{"formula": "ordered Cd₀.₅Hg₀.₅Te", "sg": "Cm, #8", "xc": "PBEsol", "total energy with respect to the Cm configuration with 39% unlike-atom pairs [meV per atom]": 0.122}
{"formula": "matlockite (PbFCl)", "sg": "P4/nmm", "xc": "r2SCAN", "cell length a [Å]": 4.107, "unit-cell parameter c [Å]": 7.251, "ρ_calc [g/cm3]": 7.106, "⟨d_NN⟩ [Å]": 2.719, "d_min(Pb–first shell) [Å]": 2.535, "longest Pb–neighbour distance in the first coordination sphere [Å]": 2.535, "measured": "a = 4.106, c = 7.23 Å (matlockite, 299 K, X-ray diffraction), density = 7.12 g/cm³ (matlockite, measured specific gravity)"}